{"compound": "CuZn2AlSe4", "space_group": "I-42m", "system": "(101) surface, ending in half a plane of Cu over Se, from the bulk band edges", "method": "r2SCAN", "electron affinity [eV]": 3.9}
{"compound": "Zr₃Y₄O₁₂ (001) surface", "space_group": "P1̄", "system": "terminated by 2 O over Zr, from the bulk band edges", "method": "HSE06", "electron affinity [eV]": 1.8}
{"compound": "Na₂Si₂O₅ (110) surface", "space_group": "P2₁/c", "system": "terminated by O over Na₂O₃, from the bulk band edges", "method": "HSE06", "electron affinity [eV]": 1.7}
{"compound": "Bi₂GeO₅ (110) surface", "space_group": "Cmc2₁", "system": "terminated by O over Bi and Ge, from the bulk band edges", "method": "r2SCAN", "electron affinity [eV]": 2.9}
{"compound": "LaSr₂SbO₆ (001) surface", "space_group": "P2₁/c", "system": "terminated by O over 2 Sr, O, 2 O, LaSb, 2 O, O, 2 Sr, O and O, from the bulk band edges", "method": "r2SCAN", "electron affinity [eV]": -0.1}
{"compound": "SnInBa₂ (100) surface", "space_group": "P2₁/m", "system": "terminated by In over Ba, from the bulk band edges", "method": "r2SCAN", "electron affinity [eV]": 3.0}
{"compound": "SrAs2O6", "space_group": "P-31m", "system": "(11-20) surface, ending in 2 O over O, from the bulk band edges", "method": "r2SCAN", "electron affinity [eV]": 3.6}
{"compound": "LaCsP₄O₁₂ (102̄) surface", "space_group": "P2₁", "system": "terminated by a half-occupied layer of O over O, from the bulk band edges", "method": "HSE06", "electron affinity [eV]": 2.3}
{"compound": "InAgP₂O₇ (001) surface", "space_group": "P2₁/c", "system": "terminated by a half-occupied layer of In over Ag, O, 2 O, 2 O, O, O, P, P, P, P, O, O, 2 O, 2 O, O, Ag, 2 In and Ag, from the bulk band edges", "method": "r2SCAN", "electron affinity [eV]": 4.6}
{"compound": "Ni₅Sr₆O₁₅ (112̄0) surface", "space_group": "R32", "system": "terminated by 3 Sr over 3 O, from the bulk band edges", "method": "HSE06", "electron affinity [eV]": 2.3}
{"compound": "PbSe2", "space_group": "C2/m", "system": "(111) surface, ending in Se over Se and Pb, from the bulk band edges", "method": "HSE06", "electron affinity [eV]": 4.1}
{"compound": "SnCaO₃ (121) surface", "space_group": "Imma", "system": "terminated by 2 O over O, from the bulk band edges", "method": "r2SCAN", "electron affinity [eV]": 3.8}